DFT results

[r²SCAN+rVV10] Sr₃Pb₃SnS₈ (space group No. 166): theoretical band-gap energy = 0.85 eV